Simulation summary

formula & system & method & remark & result \\
\hline
GaAs (F-43m) with C on 1.56% of the As sites (3.4×10²⁰ cm⁻³) & periodic array of neutral dopants, at the undoped r2SCAN lattice, no spin-orbit coupling & DFT (r2SCAN) & not checked against measurements & dopant scattering potential for holes (rms matrix element times cell volume, between states 0.48 Å⁻¹ apart and 0.20 eV from the band edge) 9 eV Å³ \\
Si$_{3}$Ge (P-4m2) doped with gallium to 3.8×10²⁰ cm⁻³ (3.12% of the germanium sites) & ordered alloy, periodically repeated neutral dopants, lattice constants fixed at the undoped r2SCAN values, no SOC & DFT (r2SCAN) & not checked against measurements & dopant scattering potential for holes (rms matrix element times cell volume, between states 0.49 Å⁻¹ apart and 0.25 eV from the band edge) 30 eV Å³ \\
Si$_{3}$Ge (P-4m2) doped with boron to 7.5×10²⁰ cm⁻³ (2.08% of the silicon sites) & ordered alloy, periodic array of neutral dopants, site beside 4 Si, at the undoped r2SCAN lattice, site symmetry -42m, no spin-orbit coupling & DFT (r2SCAN) & not checked against measurements; another form is close in energy, and other methods may prefer it & dopant scattering potential for holes (rms matrix element times cell volume, between states 0.57 Å⁻¹ apart and 0.32 eV from the band edge) 34 eV Å³ \\
Ge (Fd-3m) with Al on 1.56% of the Ge sites (6.8×10²⁰ cm⁻³) & periodic array of neutral dopants, at the undoped r2SCAN lattice, no spin-orbit coupling, conduction band edge taken at L & LAK on r2SCAN geometries & not checked against measurements & dopant scattering potential for holes (rms matrix element times cell volume, between states 0.55 Å⁻¹ apart and 0.38 eV from the band edge) 47 eV Å³ \\